DFT results

γ′-AlCu3
functional: DFT-LDA
remark: doubtful: it includes the strain energy of another functional's geometry
E_f: -0.2 eV/atom
lab value: AlCu3 (phase not stated): formation enthalpy -16.8 kcal/mol (298 K)

CoMo (Pm-3m, #221)
functional: RPBE
mean atomic volume: 14 Å³ per atom